Computed values

orthorhombic scandium(III) telluride (Sc2Te3) [Fddd, #70], +1.2% shear strain between [100] and [001]
functional: r2SCAN
energy relative to the unstrained cell: 0.397 meV/atom
shear stress: 0.351 GPa

orthorhombic Ca3GeO [Imma, #74], +1% uniaxial strain along [100]
functional: PET-OMat-S+D3(BJ) (machine-learned potential)
energy relative to the unstrained cell: 0.767 meV/atom
uniaxial stress, positive in tension: 1.190 GPa